DFT results

a regular Si-Si bond with added H and OH near the interface of SiO2 on Si(001) (model 3) (Si side of interface 1, d = 1.6 Å) was studied in r²SCAN (remark: one site in one model; a lower structure may be missing; its depth differs with its charge; not checked against measurements), where its E<sub>pass</sub> with H<sub>2</sub> and O<sub>2</sub> molecules, E<sub>F</sub> at midgap of Si, negative means exothermic equals -2.82 eV and its passivation reaction energy (negative if exothermic) from H2O (Fermi level at mid-gap of Si) equals -0.33 eV.